Simulation summary

[DFT (LDA)] As₂Sc₆Se₃Si [C2/m]: density of states within about 0.4 eV of the Fermi energy = 0.353 states/eV per atom
[rev-vdW-DF2] MoS₁₀Ta₂W₂, neutral antisite Ta on the W sublattice (site 1 of 2) in a sheet, 30-atom cell: E_vac − EF = 5.94 eV
[DFT-HSE06] Ba₂CuO₄ [I4/mmm]: calculated VBM–CBM gap = 0.00 eV
[PET-OMAD-S+D3(BJ) (machine-learned potential)] CaZnAsCl [R-3m]: enthalpy of formation = -1.35 eV/atom
[DFT-r2SCAN] Al₅HfIr [P4/mmm], substitutional Ta impurity at the Hf site, 1 in 4: substitution energy = 1.20 eV
[HISS] Ga₂Ni₅Sb [I4/mmm], neutral antisite Ga on the Sb sublattice, 32-atom cell: density of states within about 0.4 eV of the Fermi energy = 0.329 states/eV per atom
[PET-OMat-S (machine-learned potential)] Nb4MnFe5Al2 [Amm2]: V/N = 13.8 A^3/atom
[N12] Pd4Ag [Immm], (001) surface, 13.8 Å film (remark: doubtful: it includes the strain energy of another functional's geometry): γ_surf = 1.77 J m⁻²
[PET-OMAD-S (machine-learned potential)] La₄P₂SbSe [P2/m], neutral P self-interstitial, 32-atom cell, from the pure elements: defect formation energy = 0.32 eV
[DFT-r2SCAN] Al₄Co₅Ti [P4/mmm], neutral antisite Al on the Ti sublattice, 40-atom cell (remark: doubtful: the cells may be in different spin or electronic states, so their differences needn't come from the stated change): density of states within about 0.4 eV of the Fermi energy = 0.360 states/eV per atom, net spin magnetic moment per cell = 3.886 Bohr magnetons, maximum local spin moment = 0.568 Bohr magnetons
[HSE06+D3(BJ)] ClSbSe [P2₁/m], 2D sheet, 3 layers: IP = 6.41 eV
[DFT-HSE06] ordered Sn₀.₂₅Si₀.₇₅ [Imm2], (010) surface, 6.6 Å film, hydrogen-capped: calculated min. direct gap = 1.284 eV
[DFT-PBEsol] HfNb3CN2 [Imm2]: bulk modulus K = 268 GPa
[vdW-DF-cx] KCuTe, (11-20) film, about 11 Å thick (on the ordered crystal's own axes), with Cs for the outermost K: IP = 3.43 eV
[DFT-PBEsol] WSTe, sheet: E_vac − E_CBM = 3.71 eV
[DFT-HSE06] body-centered tetragonal indium metal: density of states within about 0.4 eV of the Fermi energy = 0.378 states/eV per atom